1. thallium magnesium oxide (Tl2MgO2) (No. 164): r²SCAN+rVV10 crystal density 9.38 g/cc, decomposition energy ΔE_d (compound minus competing phases) 102 meV/atom, E_coh per atom 3.96 eV per atom
2. hafnium zirconium nitride (Hf3Zr3N) (No. 157): PBEsol crystal density 10.01 g/cc, total density of states (TDOS) at E_F 0.98 per eV per atom
3. magnesium nickel iron oxide (MgNiFe2O6) (No. 148): r²SCAN+rVV10 crystal density 5.05 g/cc, decomposition energy ΔE_d (compound minus competing phases) 14 meV/atom, E_coh per atom 5.12 eV per atom
4. Nb5Te4 (I4/m): r2SCAN crystal density 8.11 g/cc, decomposition energy ΔE_d (compound minus competing phases) 17 meV/atom, E_coh per atom 5.03 eV per atom, total density of states (TDOS) at E_F 0.57 per eV per atom
5. rubidium iron gallium arsenide (RbFeGaAs2) (No. 119): r2SCAN crystal density 4.97 g/cc, decomposition energy ΔE_d (compound minus competing phases) 94 meV/atom, E_coh per atom 3.16 eV per atom, total density of states (TDOS) at E_F 0.19 per eV per atom
6. H30Si14C6O25 (No. 174): r²SCAN+rVV10 crystal density 1.54 g/cc, decomposition energy ΔE_d (compound minus competing phases) 34 meV/atom, E_coh per atom 5.00 eV per atom
7. lithium yttrium chloride (Li3YCl6) (No. 146): r²SCAN+rVV10 crystal density 2.53 g/cc, decomposition energy ΔE_d (compound minus competing phases) 12 meV/atom, E_coh per atom 4.05 eV per atom
8. rock-salt CoO (Fm-3m): r2SCAN crystal density 6.58 g/cc, decomposition energy ΔE_d (compound minus competing phases) 120 meV/atom, E_coh per atom 4.86 eV per atom; vs observed: density 6.45 g/cm³ (halite, calculated from molar volume), cohesive energy 911.8 kJ/mol (298 K)
9. lead oxide (PbO2) (No. 62): r2SCAN crystal density 9.00 g/cc, decomposition energy ΔE_d (compound minus competing phases) 64 meV/atom, E_coh per atom 3.73 eV per atom; vs observed: PbO2 (rutile, P42/mnm): cohesive energy 232.3 kcal/mol; PbO2 (tetragonal, P42/mnm): density 9.37 g/cm³
10. nickel selenide (Ni2Se) (No. 225): PBE crystal density 7.68 g/cc, decomposition energy ΔE_d (compound minus competing phases) 215 meV/atom, E_coh per atom 4.05 eV per atom, total density of states (TDOS) at E_F 1.16 per eV per atom
11. rubidium gold telluride (RbAuTe) (No. 194): r²SCAN+rVV10 crystal density 6.92 g/cc, decomposition energy ΔE_d (compound minus competing phases) -49 meV/atom, E_coh per atom 3.12 eV per atom, total density of states (TDOS) at E_F 0.02 per eV per atom
12. Fe1 K1 O6 Si2 (No. 1): r²SCAN+U crystal density 2.76 g/cc; vs observed: Fe1 K1 O6 Si2 (Fe-leucite (tetragonal), I41/a): density 2.695 g/cm³ (298 K)
13. bismuth nickel oxide (Bi2Ni5O12) (No. 12): r²SCAN+rVV10 crystal density 6.90 g/cc
14. AgNO3 (Ama2): r2SCAN crystal density 4.27 g/cc, decomposition energy ΔE_d (compound minus competing phases) 23 meV/atom, E_coh per atom 3.51 eV per atom; vs observed: AgNO3 (Pbca): density 4.352 g/cm³ (292 K)
15. Li2SO4·H2O (No. 4): r2SCAN crystal density 2.08 g/cc, decomposition energy ΔE_d (compound minus competing phases) -2 meV/atom, E_coh per atom 4.24 eV per atom; vs observed: density 2.05 g/cm³ (300 K)
16. gadolinium scandium nitride (GdSc4N5) (No. 12): r2SCAN crystal density 5.54 g/cc, decomposition energy ΔE_d (compound minus competing phases) 60 meV/atom, E_coh per atom 6.45 eV per atom